Crystal; Symmetry; System; Theory; Remark; Result
Ba2PdO3; Immm; (110) surface, ending in O over Ba2PdO2, from the bulk band edges; r²SCAN; -; ionization energy 4.4 eV
magnesium chromite (MgCr₂O₄); Cmcm; (130) surface plane, terminated by O over Mg, from the bulk band edges; HSE; -; ionization energy 5.5 eV
wurtzite GaN; P63mc; Cd on Ga's site next to a vacancy of Ga; r²SCAN; "Cd_Ga–v_Ga(0) can rearrange into a lower defect; the host may rearrange around Cd_Ga–v_Ga(0); Cd_Ga–v_Ga can rearrange into a lower defect"; metastable acceptor ionization energy (0/1-) 0.84 eV
lanthanum nickel antimonide (LaNiSb); F4̄3m; (110) surface plane, terminated by LaNiSb over LaNiSb, from the bulk band edges; r²SCAN; -; ionization energy 3.4 eV
YbNi2B2C; I4/mmm; (101) surface, ending in half a plane of Yb over Ni; r²SCAN; -; outward relaxation of surface Yb atoms relative to the slab center -0.14 Å
BaSrAg₂Te₂F₂; P4mm; nickel at the silver position; r²SCAN with HSE06 band edges; -; "E(1+/0) - E_VBM 0.72 eV; donor ionization energy (1+/0) 1.57 eV; acceptor ionization energy (0/1-) 1.56 eV; E_CBM - E(0/1-) 0.72 eV"
lanthanum niobium oxide (La₂NbO₅); I4/m; (101) surface plane, terminated by O over La, from the bulk band edges; r²SCAN; -; ionization energy 5.1 eV
Tm-Ni-Al compound TmNi₂Al₃; P6/mmm; (112̄0) surface plane, terminated by half a layer of Al over Al; r²SCAN; -; work function Φ 4.5 eV
magnesium zinc selenide (MgZn₇Se₈); F4̄3m; tantalum at the magnesium position; r²SCAN with HSE06 band edges; further charges may be stable; "number of unpaired electrons in the +3 charge state 0.00; number of unpaired electrons in the +2 charge state 1; number of unpaired electrons in the +1 charge state 2"
iron silicide (Fe₁₀Si); C2/m; (511̄) surface plane, terminated by Fe₁₀Si over Fe₁₀Si; r²SCAN; -; "outward relaxation of surface Fe atoms relative to the slab center -0.01 Å; outward relaxation of surface Si atoms relative to the slab center -0.05 Å"
strontium pyrovanadate (Sr₂V₂O₇); C2/m; silicon at the vanadium position; r²SCAN with HSE06 band edges; further charges may be stable; spectral width of the emission at T = 300 K (e⁻ capture, initial q = 0) 0.61 eV
rubidium protactinium fluoride (Rb₂PaF₇); C2/c; (001) surface plane, terminated by F over F and Rb, from the bulk band edges; HSE; -; ionization energy 9.6 eV
Eu4As2O; I4/mmm; (103) surface, ending in half a plane of Eu over As; r²SCAN+rVV10; -; isotropic part of the surface stress tensor (positive for tension) 0.6 N/m
2H-tungsten diselenide; P6₃/mmc; antimony at the tungsten position, at the allowed chemical potentials that minimize its formation energy; r²SCAN+rVV10 with HSE06 band edges; -; defect formation energy E^f for a mid-gap Fermi level 3.26 eV
K₂Ca₆Si₄O₁₅; P2/c; erbium at the calcium position, 4g (0.49, 0.23, 0.42); r²SCAN with HSE06 band edges; -; "number of unpaired electrons outside 4f shells in charge state +1 0.00; number of unpaired electrons outside 4f shells in charge state 0 1; number of unpaired electrons outside 4f shells in charge state -1 0.00"
chalcopyrite magnesium silicon phosphide; I4̄2d; oxygen at the phosphorus position; r²SCAN with HSE06 band edges; -; "number of unpaired electrons in the +1 charge state 0.00; number of unpaired electrons in the 0 charge state 1; number of unpaired electrons in the -1 charge state 0.00"
NASICON-type BaZr₄(PO₄)₆(101̄4); -; terminated by O over Zr₂O₂, from the bulk band edges; r²SCAN; -; ionization energy 7.6 eV
barium magnesium titanium nitride (BaMg₃TiN₄); Cm; vacancy on the barium sublattice; DD-RSH-CAM; -; "E(1-/2-) - E_VBM 1.41 eV; E_CBM - E(1-/2-) 2.39 eV"
strontium magnesium hydride (Sr₆Mg₇H₂₆); C2/m; (010) surface plane, terminated by half a layer of Mg₂H₁₆ over Sr₆Mg₅H₁₀, from the bulk band edges; HSE; -; conduction band minimum below the vacuum level 1.9 eV
barium gallium oxide (Ba₃GaO₅); I4/mcm; (101) surface plane, terminated by half a layer of O over Ba; r²SCAN; -; E_surf 0.7 J/m²
dolomite calcium magnesium carbonate; -; lithium at the magnesium position; r²SCAN with HSE06 band edges; further charges may be stable; "zero-phonon line for electron capture in charge state 0 5.33 eV; reorganization energy for electron capture by the q = 0 defect 1.36 eV; mean phonon energy Eph for capture of an electron by the 0 charge state 93 meV; Huang–Rhys factor (lower bound) for electron capture in the 0 charge state 14.7; classical barrier for nonradiative electron capture in the 0 charge state 2.89 eV; free-to-bound emission peak (radiative electron capture, initial q = 0) 3.97 eV"
BaSb₂B₂O₇; R32; fluorine at the oxygen position, Wyckoff site 3b, x = 0, y = 0, z = 0.5, growth conditions minimizing the defect formation energy; r²SCAN with HSE06 band edges; further charges may be stable; charge-state +1 formation energy (EF at the VB maximum) -1.27 eV
yttrium bismuth selenide (Y₅Bi₄Se); I4/m; (100) surface plane, terminated by half a layer of YSe over YBi; r²SCAN+rVV10; -; work function Φ 3.3 eV
HfZrO4; Pc; Ga on Hf's site next to Y on Hf's site, an ordered alloy; HSE; the host may rearrange around Ga_Hf–Y_Hf(0); complex binding energy (energy released on pairing) for (Ga_{Hf}-Y_{Hf})⁰ from Ga_{Hf}⁰ + Y_{Hf}⁰ 0.60 eV